Within r²SCAN+rVV10, trigonal PtSeTe (#156) (remark: without LO-TO splitting) is found to have a highest phonon wavenumber at q = 0 (without LO–TO splitting) of 194 1/cm. In2AlBAs4 (Amm2) (+0.75% biaxial strain in the (001) plane) was studied in GGA-PBEsol (remark: without LO-TO splitting), where its highest phonon wavenumber at q = 0 (without LO–TO splitting) equals 524 1/cm. rock-salt MgSe (Fm-3m) (+3.6% uniaxial strain along [001]) was studied in GGA-PBEsol (remark: without LO-TO splitting), where its highest phonon wavenumber at q = 0 (without LO–TO splitting) equals 206 1/cm. Within GGA-PBEsol, orthorhombic TiNbN$_{2}$ (#25) (remark: without LO-TO splitting) is found to have a highest phonon wavenumber at q = 0 (without LO–TO splitting) of 581 1/cm. orthorhombic NbTi$_{2}$CN$_{2}$ (#38) was studied in SevenNet-0 (machine-learned potential) (remark: without LO-TO splitting), where its highest phonon wavenumber at q = 0 (without LO–TO splitting) equals 542 1/cm. Within HSE03, tetragonal TaCo$_{2}$B$_{2}$ (#139) (under biaxial strain of -1.5% in the (110) plane) (remark: without LO-TO splitting) is found to have a highest phonon wavenumber at q = 0 (without LO–TO splitting) of 701 1/cm. cubic VCr$_{2}$ (#227) (keeping the NbCr$_{2}$ lattice) was studied in SevenNet-l3i5 (machine-learned potential) (remark: without LO-TO splitting), where its highest phonon wavenumber at q = 0 (without LO–TO splitting) equals 314 1/cm. Within GGA-PBEsol, hexagonal Au$_{3}$Sn$_{2}$In (#187) (remark: without LO-TO splitting) is found to have a highest phonon wavenumber at q = 0 (without LO–TO splitting) of 153 1/cm. Within PET-OMAD-S (machine-learned potential), WC-type NbN (#187) (P = 2.5 GPa) (remark: without LO-TO splitting) is found to have a highest phonon wavenumber at q = 0 (without LO–TO splitting) of 549 1/cm. tetragonal ordered Mg$_{0.5}$Cd$_{0.5}$Sc (#123) was studied in GGA-PBEsol (remark: without LO-TO splitting), where its highest phonon wavenumber at q = 0 (without LO–TO splitting) equals 273 1/cm. Within r²SCAN, cubic NbPt$_{2}$ (#227) (keeping the NbCo$_{2}$ lattice) (remark: without LO-TO splitting) is found to have a highest phonon wavenumber at q = 0 (without LO–TO splitting) of 505 1/cm. tetragonal AgIn$_{2}$Au (#107) was studied in PET-OMAD-S (machine-learned potential) (remark: without LO-TO splitting), where its highest phonon wavenumber at q = 0 (without LO–TO splitting) equals 171 1/cm. Within r²SCAN, hexagonal LaIrZn (#187) (uniaxial strain ε = +2.4% along [1$\bar{1}$00]) (remark: without LO-TO splitting) is found to have a highest phonon wavenumber at q = 0 (without LO–TO splitting) of 224 1/cm. orthorhombic SrTlAlTeSe$_{3}$ (#39) was studied in PET-OMAD-S (machine-learned potential) (remark: without LO-TO splitting), where its highest phonon wavenumber at q = 0 (without LO–TO splitting) equals 351 1/cm. Ga5Al3Sb4As4 (Amm2) (+1.5% uniaxial strain along [100]) was studied in r²SCAN (remark: without LO-TO splitting), where its highest phonon wavenumber at q = 0 (without LO–TO splitting) equals 344 1/cm. Within HSE, orthorhombic Rb$_{2}$Cu$_{2}$HfS$_{4}$ (#21) (+3% [001] uniaxial strain, lateral dimensions fixed) (remark: without LO-TO splitting) is found to have a highest phonon wavenumber at q = 0 (without LO–TO splitting) of 388 1/cm.